| Compound | Symmetry | Method | Result |
|---|---|---|---|
| trigonal BaSiTeO6 | P312, #149 | r2SCAN | V/N 14.0 Å³ per atom |
| Ba3Ag3Au2 | Cmcm | r2SCAN | net magnetic moment μ 0.00 μB/atom |